Simulation summary

compound; system; method; remark; electric quadrupole coupling constant C_Q of the O-17 nucleus [MHz]; EFG asymmetry parameter η
low-density non-crystalline InGaZnO4 (mass density 5.53 g/cm³); "O atom (bonded to 1 In and 2 Ga; to 1 In, 2 Ga and 1 Zn without the defect; 2.85 Å from the defect) at interstitial H (charge -1; as a hydroxyl; nearest metals Ga at 2.4 Å, Zn at 2.5 Å, Ga at 2.7 Å, In at 2.9 Å and Zn at 3.0 Å)"; r²SCAN; "such values missed their lab check; a learned potential made the glass; metals trap two of the electrons, and in HSE06 such forms are almost never as stable as charge +1; includes a lasting rearrangement of the glass; the sign means little, as η is near 1"; 4.42; 0.92